GaO3Sc (#221) | DFT-PBE | harmonic mean of the directional hole effective masses 0.687 m₀ | modulus of rigidity (Hill average) 90.19 GPa | Young's modulus (Voigt–Reuss–Hill average) 232.7 GPa | second-order elastic constant C11 339.7 GPa | second-order elastic constant C12 107.3 GPa
ordered Hf0.25Ti0.75O2 (#12), (100)-plane biaxial strain: +2% | GFN1-xTB (tight binding) | harmonic mean of the directional hole effective masses 0.794 m₀ | E(ε) − E(0) 5.757 meV/atom | mean in-plane stress (negative in compression) 4.754 GPa
AlIn2N4Sc (#8), +2% [100] uniaxial strain, lateral dimensions fixed | WC (remark: doubtful) | harmonic mean of the directional hole effective masses 1.408 m₀
GeO4Zr (#59) | DFT-PBE | harmonic mean of the directional hole effective masses 1.794 m₀
Mg5ZnSe6 (R3) | DFT (LDA) | harmonic mean of the directional hole effective masses 0.468 m₀
FH3Na4 (#221), +1% [110] uniaxial strain, lateral dimensions fixed | DFT-PBEsol (remark: doubtful) | harmonic mean of the directional hole effective masses 1.399 m₀
Dion–Jacobson layered perovskite CsLaNb2O7 | DFT-PBE (remark: doubtful) | harmonic mean of the directional hole effective masses 1.556 m₀
ordered Hf0.75Ti0.25O2 (#121) | LAK | harmonic mean of the directional hole effective masses 1.710 m₀